Crystal, Symmetry, Functional, Theoretical band-gap energy [eV]
GaBaN, P4/nmm, r²SCAN+rVV10, 0.00
Li₂K₂SiSe₄, C222, HSE, 2.83
BaAl2Ge2O8, P-31c, HSE, 5.66
Mo₂WSe₂S₄, P3m1, r²SCAN+D4, 0.70